| formula | symmetry | case | method | remark | result |
|---|---|---|---|---|---|
| Bi2Te2Se | - | two-dimensional crystal | PBEsol | - | hole effective mass (harmonic mean over directions) 0.321 mₑ |
| tetragonal Sr2PbTiO6 | P4mm | - | PBE+rVV10L | - | hole effective mass (harmonic mean over directions) 1.504 mₑ |
| InGa2AlO6 | Cm | at 12 GPa | r²SCAN | doubtful | hole effective mass (harmonic mean over directions) 2.774 mₑ |
| rhombohedral ordered ZnSe0.25Te0.75 | R3m | - | PBE | - | hole effective mass (harmonic mean over directions) 0.165 mₑ |
| Cu2GaAlO4 | P2/m | at 2.5 GPa | PBE | doubtful | hole effective mass (harmonic mean over directions) 1.102 mₑ |
| trigonal YIn5N6 | P-3m1 | - | LDA | doubtful | hole effective mass (harmonic mean over directions) 0.441 mₑ |
| cubic LaAlO3 | Pm-3m | -3% uniaxial strain along [110] | PBE+D3 | doubtful | hole effective mass (harmonic mean over directions) 0.907 mₑ |
| cubic RbO4Cl | F-43m | +2.4% (001) biaxial strain | PBE | doubtful | hole effective mass (harmonic mean over directions) 3.453 mₑ |
| Ge3Sn2SiN8 | Pm | - | PBEsol | doubtful | hole effective mass (harmonic mean over directions) 3.637 mₑ |
| LaBiAl2O6 | Fm-3m | - | PBEsol | doubtful | hole effective mass (harmonic mean over directions) 1.252 mₑ |
| BaAl2ZrO6 | R32 | - | PBEsol | - | hole effective mass (harmonic mean over directions) 1.034 mₑ |
| orthorhombic In4Al4As3Sb5 | Pmm2 | - | PBEsol | doubtful: the gap is so narrow that the bands may be inverted | hole effective mass (harmonic mean over directions) 0.065 mₑ |
| rhombohedral YAl2GaO6 | R3 | - | LDA | doubtful | hole effective mass (harmonic mean over directions) 2.518 mₑ |
| monoclinic ordered GeS0.25Se0.75 | Pm | - | GLLB-SC | - | hole effective mass (harmonic mean over directions) 0.642 mₑ |
| tetragonal BaAg2O2 | I41/amd | +0.5% (110) biaxial strain | PBEsol | doubtful: the differences between the cells may be largely numerical noise or rounding | hole effective mass (harmonic mean over directions) 0.559 mₑ |
| Li2PTaO6 | R3 | - | PBEsol | doubtful | hole effective mass (harmonic mean over directions) 3.374 mₑ |
| LaScS3 | Pnma | - | PBE | - | hole effective mass (harmonic mean over directions) 0.443 mₑ |
| HgPNI2 | Amm2 | at 4 GPa | rev-vdW-DF2 | - | hole effective mass (harmonic mean over directions) 0.653 mₑ |
| alpha-GeSe | Pnma | -1.5% uniaxial strain along [001] | rev-vdW-DF2 | - | hole effective mass (harmonic mean over directions) 0.318 mₑ; energy difference ΔE with respect to the unstrained lattice 0.357 meV/atom; uniaxial tensile stress (negative in compression) -0.267 GPa |
| orthorhombic SnSi5 | Imm2 | at 0.5 GPa | revTPSS | doubtful: the gap is so narrow that the bands may be inverted | hole effective mass (harmonic mean over directions) 0.200 mₑ |
| PbSrTi2O6 | P4mm | - | PBE | - | hole effective mass (harmonic mean over directions) 1.528 mₑ |
| γ-magnesium orthogermanate | - | -1% (110) biaxial strain | LDA | doubtful | hole effective mass (harmonic mean over directions) 0.972 mₑ |
| orthorhombic ordered In0.5Al0.5N | Pmn21 | under biaxial strain of +3% in the (001) plane, other dimensions fixed | PBE+D3(BJ) | - | hole effective mass (harmonic mean over directions) 0.375 mₑ |
| orthorhombic In2GaP3 | Imm2 | under uniaxial strain of +1.6% in the [010] direction, other dimensions fixed | PBE | - | hole effective mass (harmonic mean over directions) 0.151 mₑ |
| monoclinic GaB4P5 | Cm | +1.2% (001) biaxial strain | LAK | - | hole effective mass (harmonic mean over directions) 0.320 mₑ |
| orthorhombic hafnium germanate | Cmmm | - | LDA | - | hole effective mass (harmonic mean over directions) 1.617 mₑ; Voigt–Reuss–Hill shear modulus 121.0 GPa; Young's modulus (Voigt–Reuss–Hill average) 311.8 GPa; Poisson's ratio from the Hill-averaged bulk and shear moduli 0.288; longitudinal acoustic velocity (polycrystalline average) 7.061 km s⁻¹ |
| monoclinic YInN2 | Cm | under biaxial strain of +3.6% in the (010) plane, other dimensions fixed | PBEsol | - | hole effective mass (harmonic mean over directions) 0.554 mₑ; average in-plane stress (tensile positive) 12.21 GPa |
| monoclinic In4GaAl3N8 | Cm | +1% (001) biaxial strain | PBE | - | hole effective mass (harmonic mean over directions) 0.404 mₑ; energy difference ΔE with respect to the unstrained lattice 2.098 meV/atom; average in-plane stress (tensile positive) 2.628 GPa |
| GaAl3N4 | Cm | - | PBEsol | - | hole effective mass (harmonic mean over directions) 0.634 mₑ |
| tetragonal ordered In0.125Al0.875N | P4/mmm | +2% (001) biaxial strain | PBEsol | - | hole effective mass (harmonic mean over directions) 0.457 mₑ; energy difference ΔE with respect to the unstrained lattice 9.311 meV/atom; average in-plane stress (tensile positive) 8.002 GPa |
| monoclinic Cd4SSe2Te | Cm | - | r²SCAN | - | hole effective mass (harmonic mean over directions) 0.256 mₑ |
| monoclinic Cs6ZnSnTe6 | Cm | - | PBEsol | doubtful | hole effective mass (harmonic mean over directions) 4.029 mₑ |